Simulation summary

With PBEsol, we obtain for the (110) Zr5Ti4Ir4 surface (space group I4/m) (14.9 Å film) an E_surf of 2.2 J/m2.
With PET-OMat-S (machine-learned potential), we obtain for the (100) BaVN3 surface (space group Cmcm) (6.4 Å film) (remark: doubtful: the cells may differ in a second way, such as a distortion that only some of them made, so their differences needn't come from the stated change) an E_surf of 1.2 J/m2.
With PBEsol, we obtain for the (010) MnBiS2Cl surface (space group Pnma) (3.8 Å film) (remark: not the ground state) an E_surf of 0.3 J/m2.
With HSE03, we obtain for the (010) Ba3Au3Ag2 surface (space group Cmcm) (11.6 Å film) (remark: doubtful: it includes the strain energy of another functional's geometry) an E_surf of 0.4 J/m2.
With HSE06, we obtain for the (10-10) FeCo3Pd2 surface (space group P-3m1) (6.8 Å film) (remark: doubtful: it includes the strain energy of another functional's geometry) an E_surf of 1.7 J/m2.
Calculations on the (110) filled Re3B-type V3PN surface (5.9 Å film) with HSE06 (remark: doubtful: it includes the strain energy of another functional's geometry) yield an E_surf of 2.2 J/m2.
Calculations on the (100) Sc5Co surface (space group C2/m) (5.1 Å film) with HSEsol (remark: doubtful: it includes the strain energy of another functional's geometry) yield an E_surf of 1.2 J/m2.
Calculations on the (100) Co2Zn2Ga surface (space group P4/mbm) (5.9 Å film) with HSE06 (remark: doubtful: it includes the strain energy of another functional's geometry) yield an E_surf of 0.8 J/m2.
With r2SCAN, we obtain for the (11-20) surface of Cd3Zn2S2Te3 (space group R3m) (8.5 Å film) an E_surf of 0.2 J/m2.
With SevenNet-0+D3(BJ) (machine-learned potential), we obtain for the (010) Y2Se3 surface (space group C2/c) (18.0 Å film) an E_surf of 0.7 J/m2.
Calculations on the (101) V8Au surface (space group I4/mmm) (11.6 Å film) with r2SCAN+D3(BJ)-ATM yield an E_surf of 3.0 J/m2.
Calculations on the (11-20) IrNi2Sb6 surface (space group P-31m) (9.9 Å film) with r2SCAN yield an E_surf of 1.1 J/m2.
With MACE-MPA-0 (machine-learned potential), we obtain for the (10-10) surface of Zr6RuIn (space group R-3) (7.0 Å film) an E_surf of 1.4 J/m2.
With r2SCAN, we obtain for the (010) Rb5H3Cl2 surface (space group C2/m) (8.7 Å film) (remark: doubtful: the cells may differ in a second way, such as a distortion that only some of them made, so their differences needn't come from the stated change) an E_surf of 0.2 J/m2.
Calculations on the (100) CaAg3In surface (space group I4mm) (4.1 Å film) with r2SCAN yield an E_surf of 0.8 J/m2.
Calculations on the (101) surface of Ti2Co2Pd (space group P4/mbm) (9.3 Å film) with r2SCAN yield an E_surf of 2.3 J/m2.
With SevenNet-0 (machine-learned potential), we obtain for the (10-10) α-LiIO3 surface (9.4 Å film) an E_surf of 0.4 J/m2.
Calculations on the (110) WCu4Al3 surface (space group P4/mmm) (7.8 Å film) with PBEsol yield an E_surf of 1.5 J/m2.
With SevenNet-l3i5 (machine-learned potential), we obtain for the (11-20) surface of PdNiF6 (space group R-3) (9.8 Å film) an E_surf of 0.6 J/m2.
Calculations on the (11-20) surface of RbY2TlS4 (space group P-6m2) (8.0 Å film) with r2SCAN+SOC (remark: doubtful: it includes the strain energy of another functional's geometry) yield an E_surf of 0.6 J/m2.
With r2SCAN, we obtain for the (001) surface of Ir2PtGe4 (space group C2/m) (5.6 Å film) an E_surf of 1.4 J/m2.
With r2SCAN-L, we obtain for the (001) surface of KAuCl4 (space group P21/c) (18.1 Å film) (remark: doubtful: it includes the strain energy of another functional's geometry) an E_surf of 0.1 J/m2.
With N12-SX, we obtain for the (11-20) ScInAl surface (space group P-6m2) (11.6 Å film) (remark: doubtful: it includes the strain energy of another functional's geometry) an E_surf of 1.1 J/m2.
Calculations on the (001) surface of CrFe2Pd8 (space group C2/m) (11.6 Å film) with r2SCAN+rVV10 (remark: not the ground state; doubtful: it includes the strain energy of another functional's geometry) yield an E_surf of 2.1 J/m2.
With HSE06, we obtain for the (10-10) Mg3Y3AuCu2 surface (space group P-62m) (19.2 Å film) (remark: doubtful: it includes the strain energy of another functional's geometry) an E_surf of 1.2 J/m2.
With r2SCAN, we obtain for the (100) surface of MnPdP (space group P4/nmm) (5.4 Å film) an E_surf of 1.2 J/m2.
Calculations on the (110) HfIrCuAl surface (space group F-43m) (11.0 Å film) with HSE06 (remark: doubtful: it includes the strain energy of another functional's geometry) yield an E_surf of 1.8 J/m2.
Calculations on the (101) BaMg2Bi2 surface (space group I4/mmm) (4.4 Å film) with HISS (remark: doubtful: it includes the strain energy of another functional's geometry) yield an E_surf of 0.4 J/m2.
With PBEsol, we obtain for the (100) surface of ZrCuSiP (space group P4/nmm) (5.3 Å film) an E_surf of 2.1 J/m2.
With r2SCAN+rVV10, we obtain for the (101) CaNi2Cu4 surface (space group I4/mmm) (3.8 Å film) an E_surf of 2.0 J/m2.
Calculations on the (101) Ti4CuGa5 surface (space group P4/m) (13.1 Å film) with r2SCAN+D3(BJ)-ATM yield an E_surf of 2.4 J/m2.
Calculations on the (100) Ti2NbCN2 surface (space group I4mm) (6.1 Å film) with r2SCAN yield an E_surf of 3.0 J/m2.